We ran PBE+D3 on AlGaIn2S6 (P-6m2) (remark: doubtful: the gap is so narrow that the bands may be crossed or inverted) and found that its theoretical E_gap is 0.11 eV. When MoReO6 (Pmm2) (-1.5% uniaxial strain along [010]) is calculated with PBEsol (remark: doubtful), the energy relative to the unstrained structure is 5.439 meV per atom. When CoMnSe (F-43m) (on the lattice of MnCoTe) is calculated with LDA, the density of states N(E) averaged over approximately E_F ± 0.2 eV is 0.751 states/eV per atom, the mean Fermi speed is 2.304 10⁵ m/s, the spin polarization near E_F is 95.37 % and the maximum spin magnetic moment on a single atom is 3.947 μ_B. When GaInAsSb (R3m) (+3.6% biaxial strain in the (0001) plane) is calculated with MACE-MPA-0 (machine-learned potential), the energy relative to the unstrained structure is 22.21 meV per atom and the average in-plane stress (tensile positive) is 3.221 GPa.